Relaxed structures from a DFT study of these cases:
- triisobutylaluminium adsorbed on bare Cu(111)
- the reaction Al(iBu)3 → Al(iBu)2* + iBu* (Al(iBu)3 = triisobutylaluminium) on bare Cu(111)
- the reaction Al(iBu)3 → AlC8H18* + C4H8* + H* (in which further bonds part too; Al(iBu)3 = triisobutylaluminium) on bare Cu(111)

They can include metastable forms and reference structures, such as a clean host or a free molecule. Learned potentials proposed many of the starting structures, and made any amorphous part.

A slab (AlC12Cu108H27), relaxed in r2SCAN+rVV10 with the first 54 atoms held:
148
Lattice="13.0813 0 0 -6.5407 11.3288 0 0 0 30" pbc="T T F"
Cu 2.907 0 6
Cu 7.267 0 6
Cu 11.628 0 6
Cu 0.727 1.259 6
Cu 5.087 1.259 6
Cu 9.448 1.259 6
Cu -1.454 2.518 6
Cu 2.907 2.518 6
Cu 7.267 2.518 6
Cu 0.727 3.776 6
Cu 5.087 3.776 6
Cu 9.448 3.776 6
Cu -1.454 5.035 6
Cu 2.907 5.035 6
Cu 7.267 5.035 6
Cu -3.634 6.294 6
Cu 0.727 6.294 6
Cu 5.087 6.294 6
Cu -1.454 7.552 6
Cu 2.907 7.552 6
Cu 7.267 7.552 6
Cu -3.634 8.811 6
Cu 0.727 8.811 6
Cu 5.087 8.811 6
Cu -5.814 10.07 6
Cu -1.454 10.07 6
Cu 2.907 10.07 6
Cu 1.454 0 8.056
Cu 5.814 0 8.056
Cu 10.174 0 8.056
Cu -0.727 1.259 8.056
Cu 3.634 1.259 8.056
Cu 7.994 1.259 8.056
Cu 1.454 2.518 8.056
Cu 5.814 2.518 8.056
Cu 10.174 2.518 8.056
Cu -0.727 3.776 8.056
Cu 3.634 3.776 8.056
Cu 7.994 3.776 8.056
Cu -2.907 5.035 8.056
Cu 1.454 5.035 8.056
Cu 5.814 5.035 8.056
Cu -0.727 6.294 8.056
Cu 3.634 6.294 8.056
Cu 7.994 6.294 8.056
Cu -2.907 7.552 8.056
Cu 1.454 7.552 8.056
Cu 5.814 7.552 8.056
Cu -5.087 8.811 8.056
Cu -0.727 8.811 8.056
Cu 3.634 8.811 8.056
Cu -2.907 10.07 8.056
Cu 1.454 10.07 8.056
Cu 5.814 10.07 8.056
Cu 4.359 0.004 10.094
Cu 2.185 1.259 10.093
Cu 6.542 1.255 10.101
Cu 10.91 1.282 10.13
Cu -0.003 2.516 10.108
Cu 4.362 2.519 10.094
Cu 8.718 2.513 10.095
Cu 2.159 3.775 10.126
Cu 6.538 3.775 10.1
Cu 10.899 3.772 10.105
Cu 0 5.036 10.111
Cu 4.359 5.032 10.092
Cu 8.719 5.037 10.095
Cu -2.172 6.272 10.128
Cu 2.184 6.292 10.088
Cu 6.541 6.294 10.096
Cu -4.359 7.556 10.092
Cu -0.002 7.554 10.093
Cu 4.355 7.553 10.105
Cu -2.181 8.808 10.096
Cu 2.184 8.81 10.065
Cu 6.536 8.811 10.102
Cu -4.358 10.069 10.098
Cu 0.003 10.068 10.098
Cu 4.353 10.066 10.1
Cu 2.181 11.32 10.092
Cu 6.537 11.325 10.093
Cu 7.27 0.007 12.144
Cu 11.625 -0.001 12.116
Cu 0.751 1.22 12.109
Cu 9.436 1.25 12.124
Cu 5.085 1.255 12.135
Cu 2.913 2.509 12.134
Cu 7.252 2.511 12.139
Cu 5.081 3.773 12.137
Cu 9.4 3.772 12.111
Cu 2.912 5.041 12.133
Cu 7.253 5.037 12.139
Cu 0.753 6.327 12.117
Cu 5.082 6.285 12.125
Cu 9.432 6.295 12.132
Cu 7.27 7.544 12.13
Cu -1.455 7.553 12.13
Cu 2.895 7.558 12.15
Cu -3.636 8.808 12.14
Cu 0.74 8.819 12.121
Cu 5.092 8.81 12.137
Cu -5.807 10.062 12.132
Cu -1.46 10.071 12.118
Cu -3.623 11.321 12.139
Cu -1.441 2.542 12.223
Cu 0.733 3.767 12.188
Cu -1.47 5.02 12.192
Cu 2.89 10.061 12.16
C -0.728 3.876 13.896
H 0.35 3.958 14.143
H 5.203 8.696 14.116
H -1.117 4.864 14.208
H 11.505 1.87 14.261
Al 2.081 8.757 14.286
H -0.878 7.587 14.361
H 9.705 3.579 14.614
C -1.355 2.802 14.824
H -0.176 9.963 14.755
H 4.303 10.856 14.935
C 4.987 8.812 15.209
C 0.352 9.124 15.226
H 6.035 10.715 15.262
C 10.407 3.287 15.406
H 3.636 7.142 15.413
C -0.606 7.937 15.379
H 0.559 2.014 15.47
H 0.92 6.382 15.511
C 3.598 8.241 15.47
H -2.406 9.137 15.522
C 5.054 10.301 15.51
H 7.083 8.451 15.65
H 6.081 6.992 15.653
C -0.357 2.416 15.912
C 6.101 8.051 15.919
H 9.929 2.505 16
H 10.566 4.16 16.046
C 0.075 6.774 16.092
H -2.601 7.484 16.123
C -1.909 8.33 16.068
H 0.641 9.472 16.231
H -0.616 5.946 16.266
H -0.091 3.294 16.508
H 3.292 8.477 16.5
H -0.774 1.659 16.579
H 4.866 10.482 16.573
H 5.988 8.13 17.005
H 0.463 7.095 17.064
H -1.718 8.681 17.086

A slab (AlC12Cu108H27), relaxed in r2SCAN+rVV10 with the first 54 atoms held:
148
Lattice="13.0813 0 0 -6.5407 11.3288 0 0 0 30" pbc="T T F"
Cu 2.907 0 6
Cu 7.267 0 6
Cu 11.628 0 6
Cu 0.727 1.259 6
Cu 5.087 1.259 6
Cu 9.448 1.259 6
Cu -1.454 2.518 6
Cu 2.907 2.518 6
Cu 7.267 2.518 6
Cu 0.727 3.776 6
Cu 5.087 3.776 6
Cu 9.448 3.776 6
Cu -1.454 5.035 6
Cu 2.907 5.035 6
Cu 7.267 5.035 6
Cu -3.634 6.294 6
Cu 0.727 6.294 6
Cu 5.087 6.294 6
Cu -1.454 7.552 6
Cu 2.907 7.552 6
Cu 7.267 7.552 6
Cu -3.634 8.811 6
Cu 0.727 8.811 6
Cu 5.087 8.811 6
Cu -5.814 10.07 6
Cu -1.454 10.07 6
Cu 2.907 10.07 6
Cu 1.454 0 8.056
Cu 5.814 0 8.056
Cu 10.174 0 8.056
Cu -0.727 1.259 8.056
Cu 3.634 1.259 8.056
Cu 7.994 1.259 8.056
Cu 1.454 2.518 8.056
Cu 5.814 2.518 8.056
Cu 10.174 2.518 8.056
Cu -0.727 3.776 8.056
Cu 3.634 3.776 8.056
Cu 7.994 3.776 8.056
Cu -2.907 5.035 8.056
Cu 1.454 5.035 8.056
Cu 5.814 5.035 8.056
Cu -0.727 6.294 8.056
Cu 3.634 6.294 8.056
Cu 7.994 6.294 8.056
Cu -2.907 7.552 8.056
Cu 1.454 7.552 8.056
Cu 5.814 7.552 8.056
Cu -5.087 8.811 8.056
Cu -0.727 8.811 8.056
Cu 3.634 8.811 8.056
Cu -2.907 10.07 8.056
Cu 1.454 10.07 8.056
Cu 5.814 10.07 8.056
Cu 8.737 0 10.148
Cu 2.179 1.259 10.093
Cu 6.54 1.26 10.095
Cu 10.902 1.258 10.087
Cu -0.018 2.516 10.121
Cu 4.356 2.512 10.096
Cu 8.716 2.521 10.095
Cu -2.182 3.778 10.097
Cu 2.179 3.773 10.097
Cu 6.54 3.782 10.101
Cu -0.002 5.03 10.099
Cu 4.36 5.037 10.098
Cu 8.731 5.014 10.094
Cu -2.188 6.292 10.101
Cu 2.177 6.29 10.094
Cu 6.538 6.297 10.077
Cu 0.003 7.547 10.091
Cu 4.359 7.552 10.093
Cu 8.719 7.552 10.093
Cu -2.184 8.805 10.102
Cu 2.187 8.825 10.124
Cu 6.548 8.804 10.097
Cu -4.359 10.067 10.101
Cu 0.001 10.066 10.091
Cu 4.342 10.067 10.129
Cu -6.538 11.327 10.09
Cu -2.181 11.325 10.098
Cu 2.902 0.005 12.131
Cu 7.247 0.008 12.115
Cu 0.731 1.256 12.134
Cu 5.071 1.257 12.14
Cu 2.901 2.518 12.14
Cu 7.239 2.517 12.129
Cu 0.724 3.775 12.139
Cu 5.068 3.775 12.121
Cu 2.9 5.03 12.137
Cu 7.274 5.045 12.114
Cu -1.439 5.057 12.134
Cu 0.731 6.293 12.139
Cu 5.09 6.286 12.132
Cu 9.44 6.277 12.141
Cu -1.45 7.549 12.129
Cu 2.91 7.533 12.117
Cu -3.631 8.811 12.137
Cu 0.71 8.801 12.118
Cu 5.104 8.788 12.116
Cu -1.453 10.075 12.13
Cu 7.269 10.06 12.128
Cu 5.111 11.317 12.105
Cu 9.452 1.279 12.156
Cu -1.451 2.523 12.184
Cu 9.45 3.794 12.212
Cu 7.269 7.533 12.173
Cu 2.901 10.067 12.292
H 10.175 2.508 13.118
H -3.473 8.822 14.143
H 7.307 3.039 14.265
Al 8.026 6.119 14.286
H 1.535 9.46 14.638
H 1.983 11.256 14.625
H 4.884 8.244 14.748
C 2.308 10.221 14.677
H 5.501 10.775 14.707
H 5.776 4.955 14.834
H 10.778 0.634 15.088
H 3.205 7.782 15.085
H 7.328 9.033 15.06
C 3.569 9.911 15.057
C -3.627 8.639 15.235
C 7.203 3.403 15.311
C 6.788 4.877 15.253
H -2.81 6.643 15.301
C 3.988 8.503 15.326
C 4.601 10.959 15.309
H 5.19 2.611 15.44
H 9.348 3.778 15.439
C -3.784 7.135 15.438
H -4.791 10.468 15.428
H -1.488 8.706 15.571
C -4.888 9.397 15.626
H -2.284 10.282 15.709
C -2.392 9.213 15.92
H 6.439 1.472 15.96
H 8.862 2.182 16.013
C 6.143 2.526 15.968
C 8.563 3.233 15.976
H 6.722 5.264 16.284
H 4.259 8.395 16.382
H 4.922 10.917 16.356
H 9.004 6.938 16.481
H -5.101 9.263 16.692
H 5.983 2.825 17.008
H 8.537 3.611 17.003
H -2.455 9.083 17.004
